First-principles data

Task: estimate the r²SCAN+rVV10//rev-vdW-DF2 result for the CCHC(O)CHCC* fragmentation step giving CCCHCO* + CHC* on an Mo(110) slab (remark: not checked against measurements).
Answer: reaction energy for separately adsorbed reactants and products -0.47 eV